Computed values

Si(OH)3-N(SiH3)2 + H3PO4 reaction in water (Si–N bond breaking, silicon nitride cluster model), 3 further explicit waters, etchant at 1 mol/L, associative path / LC-ωPBE-D3(BJ)/SMD//B3LYP-D4 (remark: this method missed its lab check; the change with temperature is unreliable; ωB97M-V's Si-N barriers are far below those from measured etch rates) / base-10 logarithm of the per-bond Eyring rate in s⁻¹ at 80 °C and an etchant concentration of 1 mol L⁻¹: -0.2 / base-10 logarithm of the per-bond Eyring rate in s⁻¹ at 160 °C and an etchant concentration of 1 mol L⁻¹: 0.0
InF3 (01-12) surface, reaction InCl3* → In vacancy + InCl3(g) at a top In atom (originally bonded to 6 F), 1.17 nm² cell / ωB97M-V//r2SCAN+rVV10 (remark: not checked against measurements; a state may be metastable) / etch product desorption energy: 3.26 eV
HCHO adsorbed on the Ni/Si-terminated NiSi(111) surface / RPBE//rev-vdW-DF2 (remark: the same calculation in rev-vdW-DF2 missed its lab check on binding energies) / ΔG_ads (harmonic approximation, 200 °C, 10 Pa): -0.28 eV / ΔG_ads (harmonic approximation, 300 °C, 10 Pa): -0.02 eV / ΔG_ads (harmonic approximation, 400 °C, 10 Pa): 0.24 eV
Si2H6 precursor or reactant on a fluorinated monoclinic HfO2(-111) surface with 18.3 fluorine atoms per nm², coverage 0.76 per nm², intact / HSE06-D3//r2SCAN+rVV10 (remark: not checked against measurements; the surface is metastable, as it has a lower form) / E_slab+ads − E_slab − E_ads,free: -0.55 eV
wurtzite GaN with Y on 16.7% of the cation sites, (0001) film at -3% biaxial strain, one quasi-random Ga40Y8N48 cell, uniform polarization reversal through the layered hexagonal structure / DFT (PBEsol) / spontaneous polarisation along c, taken as half the switched charge: 134.8 μC/cm2
Nb2AlC MAX phase / r2SCAN meta-GGA (remark: not checked against measurements) / spin-summed Fermi surface area: 22.9 Å⁻² / average Fermi velocity: 6.12 ×10⁵ m/s / N(E_F): 0.394 states/(eV atom)
Σ3 (110) twist grain boundary in fcc Al / r2SCAN meta-GGA (remark: not checked against measurements) / separation energy per unit area with respect to the crystal's relaxed free surfaces: 1.61 J/m² / W_sep (perfect crystal, cleaved on the boundary planes): 2.22 J/m²
amorphous SiO2 with 4.1 OH per 100 Å² of surface, bis(ethylcyclopentadienyl)ruthenium adsorbed on a full inhibitor layer of (3-aminopropyl)triethoxysilane (bound by APTES + H* → SiC7H18NO2* + C2H6O; 1.4 per nm²), less one molecule per cell,, 1.45 nm² cell / r2SCAN+rVV10 (remark: not checked against measurements; one patch of a glass that a learned potential made; the slab has a lower form) / energy of molecular adsorption, with negative values meaning bound: -1.21 eV
Zn at the symmetric Σ5 (210)[001] tilt GB in Mo (bcc), 1.13 solute atoms per nm² / r2SCAN meta-GGA (remark: this method missed its lab check) / lowest segregation energy E_seg,min with respect to the most stable solute site in bulk Mo (negative if bound): -0.63 eV
amorphous In-Ga-Zn oxide (In:Ga:Zn = 1:1:4), 12 O atoms (those within 4 Å of the defect) at an O vacancy (charge +2; the missing O was bonded to 1 In and 3 Zn; nearest metals Zn at 2.0 Å, Zn at 2.3 Å, In at 2.4 Å, Zn at 2.6 Å and Zn at 3.3 Å) / r2SCAN meta-GGA (remark: not checked against measurements; a learned potential made the glass; without the cell's charged background, about 0.2 eV higher per unit of positive charge) / average initial-state O 1s BE shift vs. the same atoms in the defect-free cell: 0.31 eV
amorphous InGaZnO_x (In/Ga/Zn molar ratio 3/1/1), Ga atom (neighbours O at 1.86, 1.87, 1.88 and 1.89 Å; nearest metal Ga at 2.98 Å; 3.97 Å from the defect) at an O vacancy holding one H (charge 0; as H on metal; the missing O was bonded to 2 In, 1 Ga and 1 Zn; nearest metals In at 2.0 Å, In at 2.1 Å, In at 2.5 Å, Zn at 2.6 Å and Ga at 3.2 Å) / LAK on r2SCAN geometries (remark: a learned potential made the glass; this form is never the stable one in HSE06) / local s spin magnetization inside the PAW sphere: 0.003 electrons / p contribution to the atom's net spin in its projector augmented-wave (PAW) sphere: 0.004 electrons / net spin of d character in the atom's projector augmented-wave sphere: 0.002 electrons
gaseous Rh(NH2)(OAc)2, name: bis(acetato)(amido)rhodium / ωB97M-V//ωB97X-D3(BJ) / Rh 4d character of the orbital vacated on vertical ionization: 74 % / O 2p character of the orbital vacated on vertical ionization: 10 % / N 2p character of the orbital vacated on vertical ionization: 7 % / Rh 5s character of the orbital vacated on vertical ionization: 5 % / RMS radius of the vertically ionized orbital: 1.3 Å